HSE06 ΔSCF on r2SCAN+rVV10 geometries gives an O atom (in Cl2HHfO; bonded to H and Hf; accepting an H bond from O) of the adsorbed product of the step O-HfCl3* + H2O → O-HfCl2(OH)* + HCl (earlier: HfCl4 binds at O-H and loses Cl as HCl) on low-cristobalite SiO2 (101) facet terminated by single silanols at 4.9/nm² (surface concentration Γ = 0.61 nm⁻²) (remark: its lab check passed, but had no case like this; the product may have lower forms) a binding energy Eb of the oxygen 1s level with respect to the vacuum level of the surface without adsorbates (calibrated to one measured line) of 538.04 eV and an EB(O 1s) − EB(substrate O 1s) of 0.09 eV.